Computed values

CaBeSi₂As₄ [I-4]; HSE06 hybrid DFT; net magnetization: 0.00 Bohr magnetons per atom
intermetallic Ti₃Pd₄ [R-3]; r2SCAN meta-GGA; E_form: -0.56 eV atom⁻¹